First-principles data

## Cu2MgSnTe4 (space group I-42m), Cu vacancy
HSE06 results
ε(0/-1) − E$_v$: 0.06 eV
E$_c$ − ε(0/-1): 0.88 eV

## ordered AgSn$_{0.5}$Ge$_{0.5}$S$_2$ (space group Pmn2$_1$, orthorhombic), Dy-on-Sn substitution
r2SCAN with HSE06 band edges results
remark: further charges may be stable; 4f levels left out
ε(+1/-1) − E$_v$: 1.36 eV
E$_c$ − ε(+1/-1): 0.83 eV